Computed values

Experiment gives unstrained ZnS (zinc blende, F-43m) a band gap of 3.68 eV (direct, bulk). GW (G0W0@r²SCAN) predicts that zinc-blende ZnS (F-43m, #216) (under biaxial strain of +0.8% in the (110) plane) has a calculated band gap Eg of 3.50 eV.

r²SCAN predicts that WMoPt2 (I4/mmm) (on the lattice of WMoRh2) has a calculated band gap Eg of 0.00 eV.